compound  space group  functional  V/N [Å^3/atom]
Sr3Au11  Immm  r2SCAN  22.3
Cd7Si8BiAs4P12  P1, triclinic  r2SCANh  22.1